First-principles data

the reactant complex of the gas-phase oxidative addition Ru(cymene) + NH3 → RuH(cymene)(NH2) (triplet; cymene: p-cymene) was studied in PW6B95-D3(BJ)//ωB97X-D3(BJ) (ωB97X-V for some structures) (remark: not checked against measurements), where its ΔH(298 K) relative to separated reactants equals -88.7 kJ mol⁻¹.
Within r2SCAN-D4//ωB97X-D3(BJ), the reactant complex of the gas-phase reaction Ru(C2H5)Cp(CO)2 + Si(OH)4 → Ru(OSi(OH)3)(C2H5)(CO)2 + CpH (singlet; second reactant: a molecular model of a silanol, in a model with no Si-H; surface modeled: silica) (remark: not checked against measurements) is found to have a ΔH(298 K) relative to separated reactants of -26.6 kJ mol⁻¹.
the pre-reactive complex for the protonolysis reaction MoCl$_{5}$ + H$_{2}$O$_{2}$ → Mo(OOH)Cl$_{4}$ + HCl in the gas phase (doublet) was studied in r2SCAN-D4//ωB97X-D3(BJ) (remark: not checked against measurements), where its ΔH(298 K) relative to separated reactants equals -57.2 kJ mol⁻¹.
the reactant complex of the gas-phase abstraction Rh(C2H4)2(acac) + CH3 → Rh(CH3C(O)CHC(CH2)O)(C2H4)2 + CH4 (doublet; acac: acetylacetonate) was studied in r2SCAN-D4//ωB97X-D3(BJ) (remark: not checked against measurements), where its ΔH(298 K) relative to separated reactants equals -55.0 kJ mol⁻¹.
an intermediate complex in the gas-phase addition reaction of WOF$_{4}$ with BH$_{3}$ giving WH(BH$_{2}$O)F$_{4}$ (singlet, with both the old and the new bonds) was studied in ωB97M-V//ωB97X-D3(BJ) (remark: not checked against measurements), where its ΔH(298 K) relative to separated reactants equals -39.5 kJ mol⁻¹.
the TiCl$_{3}$···SiCl$_{4}$ product complex formed by gas-phase abstraction from TiCl$_{4}$ by SiCl$_{3}$ (doublet) was studied in r2SCAN-D4//ωB97X-D3(BJ) (remark: not checked against measurements), where its ΔH(298 K) relative to separated reactants equals -55.9 kJ mol⁻¹.
the product-side complex on the gas-phase ligand-exchange pathway from WO2Cl2 + AlH3 to WH(O)2Cl + AlH2Cl (2S+1 = 1) was studied in PW6B95-D3(BJ)//ωB97X-D3(BJ) (remark: not checked against measurements), where its ΔH(298 K) relative to separated reactants equals -155.6 kJ mol⁻¹.
Within ωB97M-V//ωB97X-D3(BJ), an intermediate complex in the gas-phase addition reaction of MoO$_{2}$Br$_{2}$ with HCHO giving Mo(HCOO)(OH)Br$_{2}$ (singlet, whose only reacting bonds are the old H-C and the new C-O) (remark: not checked against measurements) is found to have a ΔH(298 K) relative to separated reactants of 12.8 kJ mol⁻¹.